Simulation summary

Q: What does r2SCAN + SOC give for BeAgF₃ (C2/c)?
A: The r2SCAN Eg w/ SOC is 2.59 eV.